Simulation summary

Crystal; Symmetry; Functional; Result
Mg2Pd4InSn; #166; r²SCAN; "G 40.1 GPa; modulus of elasticity in tension 108 GPa; Poisson ratio 0.35; ρ_calc 8.82 g cm⁻³; K 124 GPa; universal anisotropy index A^U 2.4"
BaMgAu5Si2; #123; r²SCAN; density of states at the Fermi level with spin-orbit coupling 0.32 per eV per atom